Calculated properties

(100)-oriented orthorhombic HfZrAs2S2 surface (space group Imm2, #44), 5.3 Å thick; HSE06 hybrid DFT; work function 3.4 eV
trigonal HfSeTe (space group P-3m1, #164), isolated sheet, 3-layer slab; DFT-LDA; calculated band gap 0.0 eV